Calculated properties

Compound  System  Functional  Remark  Arrhenius activation energy of molecular desorption at 250 °C [eV]  log10 of the desorption prefactor of the molecularly adsorbed species in s⁻¹ at 250 °C  lg(k$_{des}$/s⁻¹), molecular desorption, T = 150 °C  lg(k$_{des}$/s⁻¹), molecular desorption, T = 250 °C  lg(k$_{des}$/s⁻¹), molecular desorption, T = 350 °C  lg(k$_{des}$/s⁻¹), molecular desorption, T = 450 °C
methylated amorphous SiO2 (a model of SiOCH), with 2.8 Si-CH3 and 1.4 OH per nm²  (1-ethyl-1,4-cyclohexadiene)(ethylbenzene)ruthenium adsorbed, 1.45 nm² cell  transition-state theory on r²SCAN+rVV10  not checked against measurements; one patch of a glass that a learned potential made; the slab may have a lower form  0.78  18.4  9.0  10.8  12.0  12.9